Simulation summary

formula  space group  system  method  remark  result
Ti4ZnGeC2  P-6m2  N substituting for C, 1 in 8  SevenNet-0 (machine-learned potential)  -  ΔE_sub -1.71 eV
PbCd3S4  Pm, No. 6  neutral Cd_Pb defect, 32-atom cell, chemical potentials of the pure elements  LDA  doubtful: it includes the strain energy of another functional's geometry  E_f -0.44 eV